DFT results

With r²SCAN+rVV10, we obtain for AgBiHgBr6 [R3] a formation energy of -0.63 eV per atom. With r²SCAN+rVV10, we obtain for Ba2AsCl [C2/c] a formation energy of -2.03 eV per atom. With r²SCAN+rVV10, we obtain for KLiI2 [P63/mmc] a formation energy of -1.49 eV per atom. With r²SCAN+rVV10, we obtain for BaLa2S4 [I-42d] a formation energy of -2.52 eV per atom. With r2SCAN meta-GGA, we obtain for ullmannite-type IrSbSe [P213] a formation energy of -0.55 eV per atom. With r²SCAN+rVV10, we obtain for KLi2Cu3As2 [R-3m] a formation energy of -0.40 eV per atom. With r²SCAN+U, we obtain for CoAs2O6 [P-31m] a formation energy of -1.44 eV per atom. With r2SCAN meta-GGA, we obtain for KAgCdAs4 [I-4m2] a formation energy of -0.12 eV per atom. Calculations on SrScSiH [P-6m2] with HSE06 hybrid DFT yield a formation energy of -0.50 eV per atom. Calculations on ThPd5 [Cmmm] with r2SCAN meta-GGA yield a formation energy of -0.70 eV per atom. With r2SCAN meta-GGA, we obtain for Nd3TaO7 [Cmc2_1] a formation energy of -3.59 eV per atom. Calculations on CsRb(N3)Br [P4/nmm] with r2SCAN meta-GGA yield a formation energy of -0.78 eV per atom.